Computed values

r2SCAN+D3(BJ)-ATM run on HfRuSi (Pnma) finished: electronic density of states near the Fermi level (within about 0.4 eV) = 0.366 states/eV per atom
HSE run on LaYPdCu (F-43m), Cu-site Ni (Ni_{Cu}), on 1 of 8 sublattice sites finished: electronic density of states near the Fermi level (within about 0.4 eV) = 0.590 states/eV per atom
HSE12s run on TaGe (P213), Ge-site Sn (Sn_{Ge}), on 1 of 16 sublattice sites finished: electronic density of states near the Fermi level (within about 0.4 eV) = 0.276 states/eV per atom
r2SCAN+SOC run on La2Pt4GeSi3 (P-4m2) finished: electronic density of states near the Fermi level (within about 0.4 eV) = 0.470 states/eV per atom
vdW-DF-C09 run on Zr5Co2Ga (I4/mcm), Ga-site Al (Al_{Ga}), on 1 of 4 sublattice sites finished: electronic density of states near the Fermi level (within about 0.4 eV) = 1.182 states/eV per atom
GGA-PBEsol run on Mg2ZrAu2Ga2 (C2/m) finished: electronic density of states near the Fermi level (within about 0.4 eV) = 0.410 states/eV per atom
r²SCAN run on gamma-GdH3, neutral vacancy on the Gd sublattice (V_{Gd}), 24 atoms per supercell finished: electronic density of states near the Fermi level (within about 0.4 eV) = 0.087 states/eV per atom, total magnetic moment per cell = 34.25 μ_B, highest spin magnetic moment among all atomic sites = 6.761 μ_B
HSE run on Hf4NbC5 (I4/m), Mo substituting for Nb, 1 in 4 finished: electronic density of states near the Fermi level (within about 0.4 eV) = 0.189 states/eV per atom
GGA-PBEsol run on ZrHg (P4/mmm) finished: electronic density of states near the Fermi level (within about 0.4 eV) = 0.931 states/eV per atom
GGA-PBEsol run on LaMnSiN (P4/nmm), neutral Si vacancy, 32-atom cell finished: electronic density of states near the Fermi level (within about 0.4 eV) = 0.505 states/eV per atom, spin polarisation in the vicinity of the Fermi level = 7.44 %, total magnetic moment per cell = 6.301 μ_B, highest spin magnetic moment among all atomic sites = 1.587 μ_B
HSE12s run on MgTiZn (P4/nmm), Mg-site Ca (Ca_{Mg}), on 1 of 8 sublattice sites finished: electronic density of states near the Fermi level (within about 0.4 eV) = 0.537 states/eV per atom
LDA run on AuCu2Zn (P4/mmm), neutral antisite Cu on the Zn sublattice (Cu_{Zn}), 32 atoms per supercell finished: electronic density of states near the Fermi level (within about 0.4 eV) = 0.290 states/eV per atom
PBEsol+SOC run on AlB2-type HfB2 (P6/mmm), Al substituting for Hf, 25% Al finished: electronic density of states near the Fermi level (within about 0.4 eV) = 0.116 states/eV per atom
GGA-PBEsol run on PtPd2Te6 (P-3m1), Te-site I (I_{Te}) (site 2 of 3), on 1 of 24 sublattice sites finished: electronic density of states near the Fermi level (within about 0.4 eV) = 0.460 states/eV per atom
v2-sregTM run on La2CoSi (R3m), neutral Si vacancy, 28-atom cell finished: electronic density of states near the Fermi level (within about 0.4 eV) = 1.171 states/eV per atom
HISS run on Ni6InSn (P-6m2), neutral vacancy on the Ni sublattice (V_{Ni}) (site 2 of 2), 24 atoms per supercell finished: electronic density of states near the Fermi level (within about 0.4 eV) = 0.441 states/eV per atom
optB88-vdW run on Ta3Ti3In2 (I4mm) finished: electronic density of states near the Fermi level (within about 0.4 eV) = 1.033 states/eV per atom
HSE run on Mo2CoNiSi2 (R3m), Si-site Sn (Sn_{Si}) (4-fold site), on 1 of 8 sublattice sites (remark: doubtful: the k-mesh, or the interpolation on it, may be too coarse) finished: electronic density of states near the Fermi level (within about 0.4 eV) = 0.616 states/eV per atom
GGA-PBEsol run on UV2 (Fd-3m), neutral V vacancy, 24-atom cell (remark: doubtful: the average over energy may be far from the value at the Fermi level itself, and can even change the other way) finished: electronic density of states near the Fermi level (within about 0.4 eV) = 1.825 states/eV per atom
GGA-PBEsol run on cubic Laves phase TiCr2, Cr-site Co (Co_{Cr}), with 6.25% cobalt finished: electronic density of states near the Fermi level (within about 0.4 eV) = 0.769 states/eV per atom
r²SCAN run on Au7Ag3 (P-1), neutral vacancy on the Au sublattice (V_{Au}) (site 2 of 4), 30 atoms per supercell (remark: doubtful) finished: electronic density of states near the Fermi level (within about 0.4 eV) = 0.248 states/eV per atom
HSE run on Au3Ag2Bi3 (P63/mcm) finished: electronic density of states near the Fermi level (within about 0.4 eV) = 0.334 states/eV per atom
HSE run on A7 Sb, substitutional Ti (Ti_{Sb}), on 1 of 32 sublattice sites finished: electronic density of states near the Fermi level (within about 0.4 eV) = 0.308 states/eV per atom
GGA-PBEsol run on Y2Co2Zn (Immm), Co-site Cu (Cu_{Co}), on 1 of 12 sublattice sites (remark: doubtful: it relaxed to a cell whose proportions differ from the given one's by over 8%) finished: electronic density of states near the Fermi level (within about 0.4 eV) = 0.794 states/eV per atom, spin polarisation in the vicinity of the Fermi level = -3.15 %, total magnetic moment per cell = 1.013 μ_B, highest spin magnetic moment among all atomic sites = 0.379 μ_B